DFT results

Within PBEsol, Ba₂ZnO₃ (C2/c, No. 15) is found to have a formation energy from the elements of -2.33 eV/atom.
An ultrathin sheet of ReOF₂ (C2/m, No. 12) (1L) was studied in rVV10, where its formation energy from the elements equals -1.91 eV/atom.
Within rMS-RPBEl, K₈Na₃Tl₁₃ (R3̄m, No. 166) (remark: doubtful: it includes the strain energy of another functional's geometry) is found to have a formation energy from the elements of -0.14 eV/atom.
Sr₂MgSb₂ (Cmc2₁, No. 36) was studied in PET-MAD-S 1.6 (machine-learned potential), where its formation energy from the elements equals -1.14 eV/atom.
ordered Sn₀.₅Ge₀.₅Se₀.₁₂₅S₀.₁₂₅Te₀.₇₅ (P1̄, No. 2) was studied in PBEsol, where its formation energy from the elements equals -0.21 eV/atom.
TlAt (thallium astatide) (Fm3̄m, No. 225) was studied in PBEsol, where its formation energy from the elements equals -0.61 eV/atom.
Within r2SCAN+D3(BJ), ordered In₀.₅Al₀.₂₅Ga₀.₂₅S₀.₂₅Se₀.₇₅ (Pm, No. 6) is found to have a formation energy from the elements of -0.74 eV/atom.
Within PET-MAD-S 1.6 (machine-learned potential), Hf₂MoPd (Fm3̄m, No. 225) is found to have a formation energy from the elements of -0.44 eV/atom.
Ag3In2Sn2 (C2/m) was studied in r2SCAN+SOC (remark: doubtful: it includes the strain energy of another functional's geometry), where its formation energy from the elements equals 0.07 eV/atom.
La₃BiO₃ (C2/m, No. 12) was studied in PBEsol, where its formation energy from the elements equals -2.81 eV/atom.
Within LDA, CsTlCu₂Ti₂Se₆ (Pm, No. 6) (remark: doubtful: it includes the strain energy of another functional's geometry) is found to have a formation energy from the elements of -0.84 eV/atom.
Within PET-MAD-S 1.6 (machine-learned potential), RuPd₃Si₄ (Pm, No. 6) is found to have a formation energy from the elements of -0.55 eV/atom.
Within PET-OMat-S+D3(BJ) (machine-learned potential), ordered WS₁.₅Te₀.₅ (P2/m, No. 10) is found to have a formation energy from the elements of -0.72 eV/atom.
Ba₄Bi₇Sb (P2/m, No. 10) was studied in r2SCAN, where its formation energy from the elements equals -0.67 eV/atom.
Within LDA, an ultrathin sheet of ScBi₂SbTe₆ (Pm, No. 6) (1L) (remark: doubtful: it includes the strain energy of another functional's geometry) is found to have a formation energy from the elements of -0.37 eV/atom.
Within TPSS, BaP₃ (C2/m, No. 12) (remark: doubtful: it includes the strain energy of another functional's geometry) is found to have a formation energy from the elements of -0.77 eV/atom.
BeAg₂SiTe₃Se (P1, No. 1) was studied in r2SCAN, where its formation energy from the elements equals -0.26 eV/atom.
Within r2SCAN+SOC, InGaAl3P5 (Imm2) (remark: doubtful: it includes the strain energy of another functional's geometry) is found to have a formation energy from the elements of -0.62 eV/atom.
Within PET-OMat-S (machine-learned potential), Pt₆Cu₅Sb (Immm, No. 71) is found to have a formation energy from the elements of -0.20 eV/atom.
Within HSE06, AgHg₂AlTe₄ (I4̄2m, No. 121) is found to have a formation energy from the elements of -0.39 eV/atom.
CSi₂Ge (Pmn2₁, No. 31) was studied in r2SCAN, where its formation energy from the elements equals 0.23 eV/atom.
Pb₂CdSSe₂ (I4mm, No. 107) was studied in r2SCAN+SOC (remark: doubtful: it includes the strain energy of another functional's geometry), where its formation energy from the elements equals -0.58 eV/atom.
Within SCAN, V₂WGe₆ (C222, No. 21) (remark: doubtful: it includes the strain energy of another functional's geometry) is found to have a formation energy from the elements of -0.11 eV/atom.
Within r2SCAN, HfTiSSe3 (Pm) (remark: doubtful: it includes the strain energy of another functional's geometry) is found to have a formation energy from the elements of -1.47 eV/atom.
Within LDA, Ba₃Mg₆Cu₂AgIn₃ (Fmm2, No. 42) (remark: doubtful: it includes the strain energy of another functional's geometry) is found to have a formation energy from the elements of -0.19 eV/atom.
Y₄Ag₃Zn (P4/mmm, No. 123) was studied in vdW-DF2 (remark: doubtful: it includes the strain energy of another functional's geometry), where its formation energy from the elements equals -0.37 eV/atom.
LaAu₂In₂ (I4/mmm, No. 139) was studied in PBEsol, where its formation energy from the elements equals -0.61 eV/atom.
Within LDA, ordered AlP₀.₄As₀.₆ (C2, No. 5) (remark: doubtful: it includes the strain energy of another functional's geometry) is found to have a formation energy from the elements of -0.55 eV/atom.
HfZrCS (R3m, No. 160) was studied in mBEEF (remark: doubtful: it includes the strain energy of another functional's geometry), where its formation energy from the elements equals -1.44 eV/atom.
Within optB88-vdW, Ca₂AuGe₂ (C2/m, No. 12) (remark: doubtful: it includes the strain energy of another functional's geometry) is found to have a formation energy from the elements of -0.74 eV/atom.
Within PET-OMAD-S+D3(BJ) (machine-learned potential), ordered Al₁.₅Ga₀.₅Te₅ (P1, No. 1) is found to have a formation energy from the elements of -0.22 eV/atom.
CdPb5S6 (C2/m) was studied in PET-OMat-S (machine-learned potential), where its formation energy from the elements equals -0.53 eV/atom.